{"formula": "anatase-phase TiO2 in which 1 Ga and 1 Ta replace Ti atoms in a cell of 16 formula units", "case": "minimum-energy arrangement among those tried, cell and ions relaxed to zero stress, Pmm2, a ≤ b along the undistorted anatase axes", "xc": "PBEsol on r²SCAN+rVV10 geometries", "remark": "not checked against measurements", "mean Born effective charge of Ta along a [e]": 7.33, "mean Born effective charge of Ta along b [e]": 6.14, "mean Born effective charge of Ta along c [e]": 6.86, "mean Born effective charge of O along a [e]": -3.17, "mean Born effective charge of O along b [e]": -3.15, "mean Born effective charge of O along c [e]": -2.78}
{"formula": "(Al + Ta)-doped rutile TiO2 (8-f.u. cell, Ti sites substituted with 1 Al and 1 Ta)", "case": "fully strained (110) epilayer on MoO2, lowest-energy configuration sampled, SG Cm, axes as in ideal rutile, a ≤ b", "xc": "PBEsol on r²SCAN+rVV10 geometries", "remark": "not checked against measurements; for one orientation of the dopants", "mean Born effective charge of Ta along a [e]": 6.37, "mean Born effective charge of Ta along b [e]": 6.37, "mean Born effective charge of Ta along c [e]": 8.42, "mean Born effective charge of O along a [e]": -2.64, "mean Born effective charge of O along b [e]": -2.64, "mean Born effective charge of O along c [e]": -3.35}
{"formula": "(Al + Ta)-doped rutile TiO2 (8-f.u. cell, Ti sites substituted with 1 Al and 1 Ta)", "case": "most stable arrangement found, (110)-oriented film, +2% in-plane biaxial strain, P1 symmetry, axes of the ideal rutile cell, a ≤ b", "xc": "PBEsol on r²SCAN+rVV10 geometries", "remark": "not checked against measurements; for one orientation of the dopants", "mean Born effective charge of Ta along a [e]": 7.09, "mean Born effective charge of Ta along b [e]": 7.16, "mean Born effective charge of Ta along c [e]": 8.51, "mean Born effective charge of O along a [e]": -2.86, "mean Born effective charge of O along b [e]": -2.86, "mean Born effective charge of O along c [e]": -3.37}
{"formula": "anatase-phase TiO2 in which 1 Bi and 1 Ta replace Ti atoms in a cell of 8 formula units", "case": "most stable of the configurations tested, unstressed, P1 space group, axes in the ideal anatase setting with a ≤ b", "xc": "PBEsol on r²SCAN+rVV10 geometries", "remark": "not checked against measurements", "mean Born effective charge of Ta along a [e]": 8.77, "mean Born effective charge of Ta along b [e]": 7.06, "mean Born effective charge of Ta along c [e]": 7.58, "mean Born effective charge of O along a [e]": -3.17, "mean Born effective charge of O along b [e]": -3.06, "mean Born effective charge of O along c [e]": -2.78}
{"formula": "perovskite BaTiO3 supercell of 8 formula units with 1 Ti replaced by Y and another 1 by Ta", "case": "lowest-energy config. found, stress = 0, SG Cm, pseudocubic a ≤ b ≤ c", "xc": "PBEsol on r²SCAN+rVV10 geometries", "remark": "not checked against measurements", "mean Born effective charge of Ta along a [e]": 7.74, "mean Born effective charge of Ta along b [e]": 7.74, "mean Born effective charge of Ta along c [e]": 6.66, "mean Born effective charge of Y along a [e]": 4.98, "mean Born effective charge of Y along b [e]": 4.98, "mean Born effective charge of Y along c [e]": 4.77}
{"formula": "anatase TiO2 with 1 Dy for Ti and 1 Ta for Ti in 8 formula units", "case": "lowest arrangement found, stress-free, space group P1, the ideal anatase cell's axes a ≤ b", "xc": "PBEsol on r²SCAN+rVV10 geometries", "remark": "not checked against measurements", "mean Born effective charge of Ta along a [e]": 8.79, "mean Born effective charge of Ta along b [e]": 7.18, "mean Born effective charge of Ta along c [e]": 7.01, "mean Born effective charge of O along a [e]": -3.14, "mean Born effective charge of O along b [e]": -3.03, "mean Born effective charge of O along c [e]": -2.67}
{"formula": "(La + Ta)-doped rutile TiO2 (8-f.u. cell, Ti sites substituted with 1 La and 1 Ta)", "case": "lowest-energy config. found, stress = 0, SG P1, ideal rutile axes, a ≤ b", "xc": "PBEsol on r²SCAN+rVV10 geometries", "remark": "not checked against measurements; the rutile cell is partly reconstructed", "mean Born effective charge of Ta along a [e]": 6.70, "mean Born effective charge of Ta along b [e]": 6.63, "mean Born effective charge of Ta along c [e]": 8.98, "mean Born effective charge of O along a [e]": -2.51, "mean Born effective charge of O along b [e]": -2.54, "mean Born effective charge of O along c [e]": -3.28}
{"formula": "perovskite SrTiO3 supercell of 8 formula units with 1 Ti replaced by Y and another 1 by Ta", "case": "minimum-energy configuration among those sampled, fully optimized, P1 symmetry, a ≤ b ≤ c in pseudocubic notation", "xc": "PBEsol on r²SCAN+rVV10 geometries", "remark": "not checked against measurements", "mean Born effective charge of Ta along a [e]": 7.61, "mean Born effective charge of Ta along b [e]": 7.63, "mean Born effective charge of Ta along c [e]": 6.39, "mean Born effective charge of Y along a [e]": 4.82, "mean Born effective charge of Y along b [e]": 4.83, "mean Born effective charge of Y along c [e]": 4.57}